When PtCd3Ag (Cm, no. 8) is calculated with r²SCAN, the average distance between Ag and its 12 nearest neighbours is 2.967 Å and the average distance between Cd and its 12 nearest neighbours is 2.973 Å. We ran PET-OMat-S (machine-learned potential) on the CoPt2(110) surface (I4/mmm, no. 139) (3.8 Å film) and found that its surface energy per unit area is 2.11 J/m2. We ran r²SCAN on a Sn_Mg center (13-fold site) in Mg4CuIn (C2/c, no. 15) (1 in 16) and found that its a is 8.094 Å, its cell parameter along the b axis is 12.30 Å, its length of lattice vector c is 5.329 Å, its mean dopant–neighbour distance over the 13 closest atoms is 3.189 Å and its per-atom volume change ΔV/V0 is 0.648 %. We ran HSE on the (10-10) surface of La2Cu3Si (P63/mmc) (4.8 Å film) and found that its work function is 2.39 eV.